| compound | space group | method | bulk modulus [GPa] |
|---|---|---|---|
| AuGa2IrLa | P4/nmm, #129 | MACE-MPA-0 (machine-learned potential) | 92 |
| RuPt2Al4 | R-3m | GGA-PBEsol | 177 |
| AlB6Ga2Mn6 | C2/m, #12 | SevenNet-l3i5 (machine-learned potential) | 241 |
| ordered Si0.25Ge0.75C | Amm2, #38 | GGA-PBEsol | 180 |